## e + LuI3 → I + LuI2+ + 2e (dissociative ionization, gas phase)
CCSD(T)//ωB97X-D3(BJ) results
remark: not checked against measurements
minimum energy thermochemically required for the reaction at 0 K: 10.49 eV

## the gas-phase dissociative electron attachment e⁻ + ZnEt(SiMe3) → ZnEt⁻ + SiMe3
r²SCAN-D4//ωB97X-D3(BJ) results
remark: not checked against measurements
minimum energy thermochemically required for the reaction at 0 K: 1.96 eV

## gas-phase dissociative electron attachment e⁻ + TaCl5(NHMe2) → TaCl5⁻ + HNMe2
PBE0-D3(BJ)//ωB97X-D3(BJ) results
remark: not checked against measurements
minimum energy thermochemically required for the reaction at 0 K: -1.20 eV

## gas-phase dissociative electron attachment e⁻ + PdMe → Pd⁻ + CH3
B2GP-PLYP-D3(BJ)//ωB97X-D3(BJ) results
remark: not checked against measurements
minimum energy thermochemically required for the reaction at 0 K: 1.34 eV

## electron-impact fragmentation of TiF3(NH2) gas into the cation TiF2(NH2)⁺ and the atomic anion F⁻
r²SCAN-D4//ωB97X-D3(BJ) results
remark: not checked against measurements
minimum energy thermochemically required for the reaction at 0 K: 10.61 eV

## dissociation of an isolated TaOI2 molecule into TaOI and I⁻ upon capture of a free electron
B2GP-PLYP-D3(BJ)//ωB97X-D3(BJ) results
remark: not checked against measurements; a ground state's spin is unsure
minimum energy thermochemically required for the reaction at 0 K: 1.02 eV

## gas-phase dissociative electron attachment e⁻ + HfEt(NMe2) → Hf(NMe2) + C2H5⁻
PBE0-D3(BJ)//ωB97X-D3(BJ) results
remark: not checked against measurements; the spin-orbit correction may lower a closed shell slightly too much
minimum energy thermochemically required for the reaction at 0 K: 3.11 eV

## the gas-phase dissociative ionization e⁻ + LaBr2(NH2) → LaBr2 + NH2⁺ + 2 e⁻
ωB97M-V//ωB97X-D3(BJ) results
remark: not checked against measurements
minimum energy thermochemically required for the reaction at 0 K: 15.46 eV

## e + AlClBr → Br + AlCl+ + 2e (dissociative ionization, gas phase)
B2GP-PLYP-D3(BJ)//ωB97X-D3(BJ) results
remark: not checked against measurements
minimum energy thermochemically required for the reaction at 0 K: 11.48 eV

## electron-impact fragmentation of IrOF3 gas into the cation IrF3⁺ and the atomic anion O⁻
CCSD(T)//ωB97X-D3(BJ) results
remark: not checked against measurements; some of this molecule's thresholds have a large triples correction; includes a large, rough spin-orbit shift; a ground state's spin is unsure
minimum energy thermochemically required for the reaction at 0 K: 13.56 eV

## gas-phase dissociative electron attachment e⁻ + AcOEt → CH3CH2OCO⁻ + CH3, parent molecule: ethyl acetate
PBE0-D3(BJ)//ωB97X-D3(BJ) results
remark: not checked against measurements
minimum energy thermochemically required for the reaction at 0 K: 2.83 eV

## dissociative electron attachment to gas-phase WF3(NH2) producing WF3⁻ and NH2
PBE0-D3(BJ)//ωB97X-D3(BJ) results
remark: not checked against measurements
minimum energy thermochemically required for the reaction at 0 K: 2.46 eV